DFT results

Crystal & Symmetry & Functional & Result \\
\hline
Sc4Au3 & R-3m, no. 166 & BEEF-vdW & mean density of states in a window of roughly ±0.2 eV centred on EF 1.169 states/eV per atom \\
ZnGa2SiN4 & I-42m & evGW0@PBEsol & calculated bandgap 4.21 eV \\